First-principles data

crystal; symmetry; theory; result
Mn4O7F; P2_1, #4; r2SCAN+U; formation energy from the elements -1.92 eV/atom
Ti3Ir3Al2; R3m, #160; DFT (r2SCAN); "B/G ratio 1.78; longitudinal acoustic velocity 5.75 km/s; shear wave velocity 3.26 km/s; Debye sound velocity vD 3.62 km/s; ΘD 442 K; minimum lattice contribution to the thermal conductivity 1.1 W m-1 K-1"
Au2ZnGa; P4/mmm, #123; DFT (r2SCAN); electronic density of states N(EF) with SO coupling 0.27 per eV per atom
FeCrN2; I-42d, #122; DFT (r2SCAN); "imaginary part of the interband dielectric function at 3 eV 10; imaginary part of the interband dielectric function at 5 eV 7.7"
FeNi5Pd12; Cmmm, #65; DFT (r2SCAN); "Fermi-level DOS projected onto Fe 3d orbitals (per eV per Fe atom) 0.31; Fermi-level DOS projected onto Ni 3d orbitals (per eV per Ni atom) 1.13; Fermi-level DOS projected onto Pd 4d orbitals (per eV per Pd atom) 0.45"
NaMgNiAtO6; P312, #149; hybrid DFT (HSE06); calculated band gap 2.26 eV
CaMgGa3; I-4m2, #119; DFT (r2SCAN); "plasma energy ħω_p 4.75 eV; Fermi velocity vF (rms) 9.21 ×10⁵ m/s; ρλ 20.6 ×10⁻¹⁶ Ω m²; lowest free-carrier plasma energy 3.64 eV; largest principal value of ωp 5.22 eV; resistivity × MFP along the best axis 17.4 ×10⁻¹⁶ Ω m²"
Ba3Pd4Bi2As2; P-3m1, #164; r2SCAN+rVV10; "modulus of the arsenic nuclear quadrupole coupling e²Qq/h 91.9 MHz; highest As NQR frequency 45.9 MHz"